Simulation summary

Random substitution of copper by phosphorus in Cu (space group Fm-3m) (2.9 for every 100 atomic sites of the perfect crystal) was studied in GGA-PBEsol, where its typical distance from P to the nearest P equals 3.97 Å, its typical distance from P to the nearest Cu equals 2.46 Å and its typical distance from Cu to the nearest Cu equals 2.51 Å. Within ωB97M-V//ωB97X-D3(BJ), the gas-phase dissociation Nb(vinyl)F4⁻ → Nb(vinyl)F3⁻ + F (remark: not checked against measurements; a ground state's spin is unsure) is found to have a dissociation energy at 0 K of 5.90 eV. Within r²SCAN, LiNbO3 (space group R3c) (LiNbO3-type, uniaxial compression along [10-10], other stress components relaxed) (remark: past the peak, where the crystal may have given way; past the first instability in r2SCAN) is found to have a transverse strain (perpendicular to the load and to [-12-10], at 22.5% compressive strain) of 8.4 %. Within HSE, an O vacancy with one H inside, in amorphous InZnO (cation ratio In:Zn = 5:1) (averaged over sites) (remark: a learned potential made the glass; not checked against measurements; in r2SCAN it would probably ionise first at some sites) is found to have a lowest single-hop barrier (charge +1, from H on metal to a hydroxyl) of 1.16 eV. The reaction Al* + 3 F* + 3 HBr(g) → Al vacancy + AlBr3(g) + 3 HF(g) at a top Al atom (originally bonded to 3 O and 3 F) on α-Al2O3(0001) slab with a fluorinated surface holding 15.3 F per nm² (surface area of 1.37 nm² per cell) was studied in ωB97M-V//r2SCAN+rVV10 (remark: r2SCAN+rVV10 missed its lab check on which materials etch), where its overall reaction energy per atom removed equals 5.32 eV. Within CCSD(T)//ωB97X-D3(BJ), dissociative electron ionisation of an isolated CoH molecule into Co⁺, neutral H and 2 outgoing electrons (remark: not checked against measurements; spin-contaminated) is found to have a thermochemical threshold energy at 0 K of 10.10 eV. Interstitial Mg in wurtzite BeO was studied in r²SCAN (remark: the guest may have taken a host atom's site; may be far off, from a poor partition), where its Bader charge of the Mg atom (defect charge 0) equals 1.71 e. Within r²SCAN, glide on (001) with slip vector 1/2[110] in Ge (space group Fd-3m) (slip between atomic layers separated by 1.42 Å) is found to have a slip vector length of 4.014 Å. Within HSE06-D3//r2SCAN+rVV10, CF2 on the α-cristobalite SiO2(101) facet with 4.9 F atoms per nm² (not dissociated, surface concentration 0.61E14 cm-2) (remark: not checked against measurements; at best metastable, as a reacted form is lower in r2SCAN+rVV10) is found to have an adsorption energy (negative if bound) of -0.20 eV. A surface N atom (bonded to 2 Si, and to Ga of the adsorbate; 1.4 Å below the adsorbate-free surface's top heavy atom) beside the adsorbed product of the step N-GaEt2* + NH3 → N-GaEt(NH2)* + C2H6 (earlier: GaEt3 binds at N-H and loses Et as C2H6) on β-Si3N4(0001) with 6.0 NH2 and 6.0 NH per nm² (coverage 0.67 per nm²) was studied in PBEsol ΔSCF on r2SCAN+rVV10 geometries (remark: its lab check passed, but had no case like this; the product may have lower forms), where its core-level N 1s binding energy (from the vacuum level of the adsorbate-free surface, calibrated to one measured line) equals 400.31 eV and its core-level N 1s binding-energy shift (relative to the substrate's own line) equals -0.24 eV. An O atom (bonded to 3 In and 1 Zn; 3.77 Å from the defect) at interstitial H (charge -1; as a hydroxyl; nearest metals In at 2.6 Å, In at 2.6 Å, Zn at 2.7 Å, In at 2.8 Å and In at 2.8 Å) in amorphous In-Ga-Zn-O (In:Ga:Zn = 4:1:1) was studied in r²SCAN (remark: such values missed their lab check; a learned potential made the glass; metals trap two of the electrons, and in HSE06 such forms are almost never as stable as charge +1), where its quadrupole coupling C_Q of ¹⁷O equals 2.68 MHz and its field-gradient asymmetry η equals 0.20. Within scalar-relativistic Hartree-Fock, an isolated pair of neutral Ga and Ir atoms (lowest electronic state found, relative to the separate atoms) (remark: not checked against measurements; lacks spin-orbit coupling, which matters here) is found to have an interaction energy (1 Å apart) of 181.1 eV, an interaction energy (1.1 Å apart) of 115.0 eV, an interaction energy (1.2 Å apart) of 73.93 eV, an interaction energy (1.3 Å apart) of 47.22 eV, an interaction energy (1.4 Å apart) of 30.24 eV and an interaction energy (1.5 Å apart) of 19.13 eV.